Formula	Space group	System	Method	Remark	Heat of formation [eV per atom]	measured
trigonal Sn<sub>2</sub>PtS<sub>3</sub>Se<sub>3</sub>	P3m1, trigonal	-	rVV10	-	-0.38	-
monoclinic Sc<sub>8</sub>C<sub>2</sub>N<sub>3</sub>	C2/m, monoclinic	-	HSE06	doubtful: it includes the strain energy of another functional's geometry	-1.25	-
HfTaNb	I4mm	-	r2SCAN+SOC	doubtful: it includes the strain energy of another functional's geometry	0.07	-
tetragonal VMo<sub>4</sub>Si<sub>10</sub>	I4/mmm, tetragonal	-	rev-vdW-DF2	doubtful: it includes the strain energy of another functional's geometry	-0.46	-
Pb2Sn4CdHgTe8	Fmmm	-	HSE06	doubtful: it includes the strain energy of another functional's geometry	-0.30	-
Y3PdIn5	P-62m	-	r²SCAN	-	-0.74	-
orthorhombic Ir<sub>2</sub>Ni<sub>5</sub>Ga	Fmmm, orthorhombic	-	r²SCAN	-	-0.07	-
rhombohedral Co<sub>3</sub>Zn	R-3m, rhombohedral	-	SevenNet-l3i5 (machine-learned potential)	-	-0.02	-
monoclinic Lu<sub>4</sub>Pd<sub>3</sub>PtSi<sub>4</sub>	C2, monoclinic	-	PBEsol	doubtful: it relaxed to a cell whose proportions differ from the given one's by over 8%	-0.96	-
tetragonal ordered W<sub>0.5</sub>Mo<sub>0.5</sub>Pt<sub>2</sub>	P4/mmm, tetragonal	-	SCAN+rVV10	doubtful: it includes the strain energy of another functional's geometry	-0.41	-
PtO2	Pa-3	-	SevenNet-l3i5 (machine-learned potential)	-	-0.41	PtO2 (phase not stated): formation enthalpy -134 kJ/mol (298 K)
BaTaSe3	P63/mmc	-	GAM	doubtful: it includes the strain energy of another functional's geometry	-0.86	-
Y4PdCu2Zn	R-3m	-	SevenNet-l3i5 (machine-learned potential)	-	-0.44	-
monoclinic SnSi<sub>2</sub>GeSe<sub>8</sub>	C2, monoclinic	-	MACE-MPA-0 (machine-learned potential)	-	-0.37	-
orthorhombic VSnS<sub>4</sub>	Pmn2<sub>1</sub>, orthorhombic	two-dimensional crystal, 1 layer	rVV10	-	-0.56	-
monoclinic Li<sub>6</sub>VSbO<sub>8</sub>	P2, monoclinic	-	LDA	doubtful: it includes the strain energy of another functional's geometry	-2.39	-
monoclinic AlGa<sub>5</sub>Si<sub>6</sub>P<sub>6</sub>	Cm, monoclinic	-	PBEsol	-	-0.27	-
orthorhombic Sc<sub>2</sub>Si<sub>3</sub>	Fdd2, orthorhombic	-	LDA	doubtful: it includes the strain energy of another functional's geometry	-0.69	-
tetragonal Hf<sub>3</sub>Pd<sub>5</sub>	P4/mmm, tetragonal	-	r²SCAN	-	-0.80	-
tetragonal Sc<sub>4</sub>AsTe<sub>3</sub>	I4/mmm, tetragonal	-	LDA	doubtful: it includes the strain energy of another functional's geometry	-1.29	-
Ba2Hf3O8	C2/m	-	LDA	doubtful: it includes the strain energy of another functional's geometry	-3.63	-
tetragonal RuPb<sub>2</sub>	I4/mcm, tetragonal	-	SevenNet-l3i5 (machine-learned potential)	-	0.16	-
orthorhombic MnFePt<sub>6</sub>Ni	Fmm2, orthorhombic	-	PBEsol	-	-0.21	-
tetragonal Ni<sub>3</sub>Au<sub>2</sub>Zn<sub>3</sub>	P-4m2, tetragonal	-	PET-OMat-S (machine-learned potential)	-	-0.14	-
Ag9Cu	P4/m	-	r²SCAN	-	0.04	-
tetragonal Ni<sub>2</sub>Cu	I4<sub>1</sub>/amd, tetragonal	-	vdW-DF2	doubtful: it includes the strain energy of another functional's geometry	0.13	-
rhombohedral SiSbSe<sub>3</sub>	R-3, rhombohedral	-	r2SCAN+D3(BJ)-ATM+SOC	-	-0.37	-
Mn3Rh2Pt	P-3m1	-	PBEsol	-	-0.13	-
monoclinic Ba<sub>3</sub>Sr<sub>3</sub>Ir<sub>3</sub>Al<sub>2</sub>Ga	Cm, monoclinic	-	optB86b-vdW	doubtful: it includes the strain energy of another functional's geometry	-0.43	-
Cd4ZnSTe4	R3m	-	LDA	doubtful: it includes the strain energy of another functional's geometry	-0.31	-
monoclinic BiSbSeTe<sub>2</sub>	Cm, monoclinic	-	r2SCAN+D3(BJ)	-	-0.27	-
monoclinic Ca<sub>3</sub>Mg<sub>2</sub>NbO<sub>6</sub>	C2, monoclinic	-	PBEsol	-	-2.55	-